formula & symmetry & case & method & shortest Li–N bond length, q = +4 [Å] & Li off-site displacement, q = +4 [Å] & shortest Li–N bond length, q = +1 [Å] & Li off-site displacement, q = +1 [Å] & shortest Li–N bond length, q = 0 [Å] & Li off-site displacement, q = 0 [Å] \\
\hline
GaAl7N8 & Cm & Li on Al's site, an ordered alloy, on the 2a site with 4 N neighbours at a mean 1.90 Å & DD-RSH-CAM & 1.88 & 1.75 & 1.85 & 0.15 & 1.88 & 0.23 \\